Computed values

With HSE06, we obtain for NaAuC2 (#123) a computed smallest valence-to-conduction band separation at the same k-point of 2.07 eV, a computed band-gap energy (incl. SOC) of 1.70 eV and a computed smallest same-k valence-to-conduction gap with SOC of 1.96 eV.
Calculations on BaCa(SO4)2 (#164) with HSE06 yield a computed smallest valence-to-conduction band separation at the same k-point of 7.19 eV and a computed band-gap energy (incl. SOC) of 7.20 eV.
With r2SCAN+rVV10, we obtain for Ga2TeS2 (#109) a computed smallest valence-to-conduction band separation at the same k-point of 2.56 eV and a computed band-gap energy (incl. SOC) of 2.32 eV.
With HSE06, we obtain for AcCO (#12) a computed smallest valence-to-conduction band separation at the same k-point of 4.60 eV, a computed band-gap energy (incl. SOC) of 4.51 eV and a computed smallest same-k valence-to-conduction gap with SOC of 4.60 eV.
Calculations on Ba3HfNb4O15 (#100) with r²SCAN yield a computed smallest valence-to-conduction band separation at the same k-point of 2.67 eV and a computed band-gap energy (incl. SOC) of 2.65 eV.
With HSE06, we obtain for EuGdCuO4 (#107) a computed smallest valence-to-conduction band separation at the same k-point of 2.98 eV.
With HSE06, we obtain for Cs2Tl3OsO6 (C2/m) a computed smallest valence-to-conduction band separation at the same k-point of 0.39 eV.
With HSE06, we obtain for Ag2MgGeSe4 (I-4) a computed smallest valence-to-conduction band separation at the same k-point of 1.58 eV and a computed band-gap energy (incl. SOC) of 1.54 eV.